Computed values

crystal	symmetry	theory	result
tetragonal Ca2Sc2Bi2As	#139	r2SCAN+rVV10	Sc 3d orbital occupancy per atom 1.9; E_F-referenced center of mass of the occupied Sc 3d partial DOS -2.74 eV; Bi 6s orbital occupancy per atom 1.8; E_F-referenced center of mass of the occupied Bi 6s partial DOS -11.33 eV; Bi 6p orbital occupancy per atom 4.5; E_F-referenced center of mass of the occupied Bi 6p partial DOS -2.82 eV
C9H6O8Pb2	P-1	r2SCAN+rVV10	Pb 6s orbital occupancy per atom 1.9; occupied Pb 6s band center relative to the valence band maximum -5.10 eV; Pb 6p orbital occupancy per atom 0.9; occupied Pb 6p band center relative to the valence band maximum -3.00 eV; H 1s orbital occupancy per atom 0.5; occupied H 1s band center relative to the valence band maximum -5.93 eV
tetragonal Sr2PdCu3Ge4	#115	r²SCAN	Ge 4p orbital occupancy per atom 3.3; E_F-referenced center of mass of the occupied Ge 4p partial DOS -2.84 eV
tetragonal CaMgPt2Ga	#119	r²SCAN	Pt 5d orbital occupancy per atom 9.3; E_F-referenced center of mass of the occupied Pt 5d partial DOS -3.38 eV; Ga 4s orbital occupancy per atom 1.5; E_F-referenced center of mass of the occupied Ga 4s partial DOS -6.72 eV; Ga 4p orbital occupancy per atom 2.6; E_F-referenced center of mass of the occupied Ga 4p partial DOS -3.50 eV
tetragonal Sc5Pd2Bi	#140	r²SCAN	Sc 3d orbital occupancy per atom 1.8; E_F-referenced center of mass of the occupied Sc 3d partial DOS -1.69 eV; Pd 4d orbital occupancy per atom 9.3; E_F-referenced center of mass of the occupied Pd 4d partial DOS -3.81 eV; Bi 6s orbital occupancy per atom 1.7; E_F-referenced center of mass of the occupied Bi 6s partial DOS -11.71 eV
HfTi5N6	C2/m	r²SCAN	Hf 5d orbital occupancy per atom 2.3; E_F-referenced center of mass of the occupied Hf 5d partial DOS -5.19 eV; Ti 3d orbital occupancy per atom 2.5; E_F-referenced center of mass of the occupied Ti 3d partial DOS -3.93 eV; N 2p orbital occupancy per atom 4.2; E_F-referenced center of mass of the occupied N 2p partial DOS -5.55 eV
hexagonal SrCuOSe	#186	r²SCAN	Cu 3d orbital occupancy per atom 9.5; E_F-referenced center of mass of the occupied Cu 3d partial DOS -2.41 eV; O 2p orbital occupancy per atom 5.3; E_F-referenced center of mass of the occupied O 2p partial DOS -2.20 eV; Se 4p orbital occupancy per atom 5.0; E_F-referenced center of mass of the occupied Se 4p partial DOS -2.77 eV
cubic PuSn3	#221	r²SCAN	Sn 5p orbital occupancy per atom 2.3; E_F-referenced center of mass of the occupied Sn 5p partial DOS -3.01 eV
orthorhombic La4AsP2N	#63	r2SCAN+rVV10	As 4p orbital occupancy per atom 4.0; occupied As 4p band center relative to the valence band maximum -1.27 eV; P 3p orbital occupancy per atom 3.8; occupied P 3p band center relative to the valence band maximum -1.74 eV; N 2p orbital occupancy per atom 3.8; occupied N 2p band center relative to the valence band maximum -1.90 eV
triclinic GaAl2B28	#1	r²SCAN	Ga 4s orbital occupancy per atom 1.1; E_F-referenced center of mass of the occupied Ga 4s partial DOS -4.15 eV; Ga 4p orbital occupancy per atom 1.1; E_F-referenced center of mass of the occupied Ga 4p partial DOS -6.45 eV; Al 3p orbital occupancy per atom 1.3; E_F-referenced center of mass of the occupied Al 3p partial DOS -8.10 eV
orthorhombic Pd2Zn	#62	r²SCAN	Pd 4d orbital occupancy per atom 9.5; E_F-referenced center of mass of the occupied Pd 4d partial DOS -2.65 eV; Zn 3d orbital occupancy per atom 10; E_F-referenced center of mass of the occupied Zn 3d partial DOS -7.05 eV
Rb2PdBr3F	Amm2	r2SCAN+rVV10	F 2p orbital occupancy per atom 5.7; occupied F 2p band center relative to the valence band maximum -3.70 eV
orthorhombic Ba8Pt5	#38	r²SCAN	Ba 5p orbital occupancy per atom 6.0; E_F-referenced center of mass of the occupied Ba 5p partial DOS -14.10 eV; Pt 5d orbital occupancy per atom 9.5; E_F-referenced center of mass of the occupied Pt 5d partial DOS -2.75 eV
Hg3USe2Cl6	C2/m	r2SCAN+rVV10	Hg 5d orbital occupancy per atom 9.9; occupied Hg 5d band center relative to the valence band maximum -7.03 eV; U 6d orbital occupancy per atom 2.2; U 5f orbital occupancy per atom 2.8; occupied U 5f band center relative to the valence band maximum -0.93 eV; Se 4p orbital occupancy per atom 4.6
rhombohedral Ca4AuInPb2	#166	r²SCAN	Au 5d orbital occupancy per atom 9.9; E_F-referenced center of mass of the occupied Au 5d partial DOS -4.52 eV; In 5s orbital occupancy per atom 1.7; E_F-referenced center of mass of the occupied In 5s partial DOS -5.31 eV; In 5p orbital occupancy per atom 2.3; E_F-referenced center of mass of the occupied In 5p partial DOS -2.21 eV
La6AuZn	I4/mmm	r²SCAN	La 5d orbital occupancy per atom 2.3; E_F-referenced center of mass of the occupied La 5d partial DOS -1.09 eV; La 4f orbital occupancy per atom 0.1; E_F-referenced center of mass of the occupied La 4f partial DOS -0.81 eV; Au 5d orbital occupancy per atom 9.5; E_F-referenced center of mass of the occupied Au 5d partial DOS -4.77 eV